Calculated properties

In₄BAsSb₄ (space group R3m, rhombohedral) was studied in PET-OMAD-S (machine-learned potential), where its bulk modulus equals 49 GPa.
Within DFT-PBEsol, Mg3ZnF8 (space group Pmmm) is found to have a bulk modulus of 104 GPa.
Within DFT-PBEsol, SiGe (space group Cm, monoclinic) is found to have a bulk modulus of 81 GPa.
Within PET-OMat-S (machine-learned potential), Ir2Ni2GeSi3 (space group Pm) is found to have a bulk modulus of 173 GPa.